With r²SCAN, we obtain for strontiohurlbutite (Be$_2$O$_8$P$_2$Sr) a V/N of 12 Å³ per atom.